Simulation summary

According to ωB97M-V//ωB97X-D3(BJ), the dissociative (e,2e) reaction of gas-phase IrOI leading to neutral IrI and the O⁺ ion (remark: not checked against measurements; a ground state's spin is unsure; spin-contaminated) has a reaction threshold energy from thermochemistry at 0 K of 18.38 eV. According to ωB97M-V//ωB97X-D3(BJ), the gas-phase ion-pair formation e⁻ + Ru(acac)(CO)2 → Ru(CO)2⁺ + acac⁻ + e⁻ (acac: acetylacetonato) (remark: not checked against measurements) has a reaction threshold energy from thermochemistry at 0 K of 8.90 eV.